Simulation summary

crystal & system & method & remark & d_Ir-H [Å] & minimum Ir–Ir bond length [Å] & longest Ir–Ir bond length [Å] \\
\hline
clean (111) surface of iridium & surface Ir atom (bonded to H and 9 Ir; level with the adsorbate-free surface's top heavy atom) beside reacted HCHO (split into CHO (on Ir) and H (on Ir)), areal coverage of 0.98 per square nanometer & r2SCAN+rVV10 & other products may be lower & 1.59 & 2.68 & 2.78 \\